Computed values

CuGaSe2 (Pm), at 0.5 GPa / PET-OMAD-S+D3(BJ) (machine-learned potential) (remark: without LO-TO splitting) / ω_max(Γ): 268 cm-1; vs observed: CuGaSe2 (chalcopyrite, I-42d) at ambient pressure: highest zone-centre phonon = 273 cm⁻¹ (single crystal, E mode, Raman)